Calculated properties

amorphous InGaZnO4 (cooled at 3 K/ps), O atom (neighbours Ga at 1.81 Å (which has 4 O), Zn at 2.01 Å (4 O), In at 2.13 Å (5 O); 2.88 Å from the defect) at an O vacancy (charge 0; the missing O was bonded to 1 In and 2 Ga; nearest metals Ga at 1.5 Å, Ga at 1.7 Å, In at 2.4 Å, In at 3.2 Å and Ga at 3.6 Å), 1 eV broadening, energy scale calibrated to ZnO's measured peak; LAK with a full core hole on r2SCAN geometries (remark: not checked against measurements; a learned potential made the glass); peak cross-section of the O K-edge absorption (1st of 3 peaks): 1.10 Mb; peak cross-section of the O K-edge absorption (2nd of 3 peaks): 0.71 Mb; peak cross-section of the O K-edge absorption (3rd of 3 peaks): 0.39 Mb
a-In–Ga–Zn–O with cation ratio In:Ga:Zn = 10:1:1, mean spectrum of 8 random O atoms, defect-free, melt-quenched sample 3, broadened by 1 eV, energy scale aligned to the experimental peak of ZnO; r2SCAN with a full core hole (remark: not checked against measurements; a learned potential made the glass); peak cross-section of the O K-edge absorption (1st of 3 peaks): 0.80 Mb; peak cross-section of the O K-edge absorption (2nd of 3 peaks): 0.83 Mb; peak cross-section of the O K-edge absorption (3rd of 3 peaks): 0.69 Mb